{"formula": "triclinic BaAg2SiSTe3", "sg": "P1", "xc": "SevenNet-0 (machine-learned potential)", "G_VRH [GPa]": 7.63, "VRH Young's modulus [GPa]": 20.65, "Hill-averaged Poisson ratio": 0.354}
{"formula": "tetragonal intermetallic Fe2PtPd", "sg": "P4/mmm", "case": "(110) slab, film thickness 7.6 Å", "xc": "HSE06", "remark": "doubtful: the run may have ended in a false, metastable or unconverged electronic or spin state", "electronic DOS in a window of about ±0.2 eV centered on the Fermi energy [states/eV per atom]": 0.288, "spin polarisation in the vicinity of the Fermi level [%]": -30.08, "largest local magnetic moment (spin contribution) [Bohr magnetons]": 3.537}